First-principles data

crystal  symmetry  case  method  remark  result  expt.
Au8In  C2/m, no. 12  H_i^0 center, supercell size: 27 atoms, chemical potential limit: In-rich  HSE06  doubtful: it includes the strain energy of another functional's geometry  formation energy 1.08 eV  -
LiAuS2  C2/m, no. 12  (100)-oriented surface, 10.1-Å-thick slab  AM05  -  ionisation energy 5.81 eV  -
In3Sn  P4/mmm  Ge substituting for Sn, 1 in 8  PBEsol  doubtful: the cells may differ in a second way, such as a distortion that only some of them made, so their differences needn't come from the stated change  lattice constant a 4.876 Å; length of lattice vector c 4.292 Å  -
BaTeSe  Imm2, no. 44  Se_Te^0 center (4-fold site), 36-atom supercell  r²SCAN  -  D(E) averaged from about 0.4 eV below to about 0.4 eV above E_F 0.171 states/eV per atom  -
Co2Cu5Al5  P3m1, no. 156  Pt_Co center (next to 6 Al and 6 Co), 16.7% Pt-doped  mBEEF  -  D(E) averaged from about 0.4 eV below to about 0.4 eV above E_F 0.375 states/eV per atom; spin polarization P close to the Fermi level -10.53 %; total spin magnetic moment of the cell 6.316 μ_B; maximum atom-resolved spin moment 1.426 μ_B  -
Li9Sb2As  Immm  -  mBJ  -  calculated E_g 1.41 eV  -
LuBiO4  C2/c, no. 15  He_i^0 center, 24-atom supercell  r²SCAN  -  calculated maximum gap around the Fermi energy 3.275 eV; calculated E_LUMO − E_HOMO 1.042 eV  -
delafossite YCuO2  R-3m, no. 166  Nb_Cu center, 25% Nb-doped  PBEsol+SOC  -  total spin magnetic moment of the cell 2 μ_B; largest orbital moment magnitude on any atom 0.002 μ_B  -
infinite-layer CaCuO2  -  Te_Cu center, 1/8 substitution  r²SCAN  -  lattice constant a 3.893 Å; length of lattice vector c 3.188 Å; average of the 4 shortest interatomic distances from the doping site 2.004 Å; ΔV/V (per-atom volumes) 3.936 %  -
Ba2CaFeO6  Fm-3m, no. 225  (110)-oriented surface, 8.7-Å-thick slab  HSE06  -  net magnetization 0.40 μB per atom  -
CdS  Pmmn, no. 59  (010)-oriented surface, 12.7-Å-thick slab  HSEsol+SOC  -  E_vac − E_CBM 4.16 eV  CdS (P63mc): electron affinity = 4.5 eV (n-type)
In3Al2N3P2  Cm  (010) surface, 5.4 Å film  PBEsol  -  E_vac − E_CBM 4.44 eV  -
CsRbK2Lu4P4O2  Amm2, no. 38  -  MACE-MPA-0 (machine-learned potential)  -  arithmetic mean of the Voigt and Reuss shear moduli 18.12 GPa; isotropic Young's modulus in the Voigt–Reuss–Hill (VRH) scheme 44.87 GPa; ω_max(Γ) of the simulation cell 371.7 cm-1; mixing energy relative to RbKLu2P2O and CsKLu2P2O in the I4mm structure 2.759 meV per atom; ν_VRH 0.238; longitudinal wave velocity of the polycrystalline aggregate 3.160 km s⁻¹  -
MgFeSn2O6  R3, no. 146  V_Sn^0 center (site 1 of 2), 40-atom supercell, elemental reference states  r²SCAN  doubtful: the reference from which the result counts may be unsound  formation energy 0.37 eV  -
In15Ga9Te12AsSe11  P31m, no. 157  -  B3LYP  doubtful  maximum atom-resolved spin moment 0.129 μ_B  -
Y3Al5O12 garnet  -  Sc_Y center, 1/12 substitution  HSE06  -  lattice constant a 11.97 Å; average of the 8 shortest interatomic distances from the doping site 2.303 Å; ΔV/V (per-atom volumes) -0.644 %  -
Ca2Al3Si4  P21, no. 4  Na_Ca center (site 1 of 2), 1/8 substitution  LDA  -  D(E) averaged from about 0.4 eV below to about 0.4 eV above E_F 0.348 states/eV per atom  -
LaVNiP2  I-4m2, no. 119  (100)-oriented surface, 7.6-Å-thick slab  optPBE-vdW  -  net magnetization 0.36 μB per atom  -
Ta3TiC2Sn2  P3m1, no. 156  (11-20)-oriented surface, 6.4-Å-thick slab  r²SCAN  -  vacuum work function 4.12 eV  -
Ta2Mo4C5  P1, no. 1  -  r²SCAN+rVV10  -  calculated E_g 0.00 eV  -
Sc2CrC2  C2/m  (001) surface, 11.0 Å film  r²SCAN  -  avg. NN distance r_NN 1.974 Å; z_max − z_min of the slab's atomic positions 9.764 Å; smallest interatomic separation 1.769 Å  -
1T-TaS2  -  -  HSE06+D3(BJ)  -  D(E) averaged from about 0.4 eV below to about 0.4 eV above E_F 0.341 states/eV per atom  -
ScNi2Cu4  I4/mmm, no. 139  Lu_Sc center, 1/4 substitution  PBEsol  -  substitution energy E_sub -0.09 eV  -
elpasolite Rb2NaCuF6  -  Au_Cu center, 1/4 substitution  PBEsol  -  total spin magnetic moment of the cell 4 μ_B; maximum atom-resolved spin moment 1.093 μ_B  -
HfNb6Mo2  C2/m, no. 12  -  PBEsol  -  cell volume per atom 17.3 Å^3/atom  -
Ti2Pt3Zn  C2/m, no. 12  -  PBEsol  -  longitudinal wave velocity of the polycrystalline aggregate 4.829 km s⁻¹; polycrystalline shear wave velocity 2.469 km s⁻¹; Debye characteristic temperature from elastic data 336.6 K  -
HfSn3SSe7  P3m1, no. 156  Te_Se center (site 4 of 7), 1/21 substitution  rMS-RPBEl  doubtful: it includes the strain energy of another functional's geometry  substitution energy E_sub 0.41 eV  -
Ti5Zn4Al  P4/mmm, no. 123  (110)-oriented surface, 7.9-Å-thick slab  PBEsol  doubtful  net magnetization 0.20 μB per atom  -
SrSc4Ni5  P4/mmm, no. 123  (110)-oriented surface, 4.5-Å-thick slab  r²SCAN  -  specific surface energy 1.09 J/m²  -
Ba3Pd3Cu  C2/m, no. 12  (001)-oriented surface, 14.9-Å-thick slab  r²SCAN+SOC  doubtful: it includes the strain energy of another functional's geometry  specific surface energy 0.60 J/m²  -
ordered InP0.5Sb0.5  I-42d, no. 122  (110)-oriented surface, 6.6-Å-thick slab  rMS-RPBEl  -  E_vac − E_CBM 4.31 eV  -
MgPd2Ga  Fm-3m, no. 225  (110)-oriented surface, 8.7-Å-thick slab  BLYP  doubtful: it includes the strain energy of another functional's geometry  specific surface energy 0.61 J/m²  -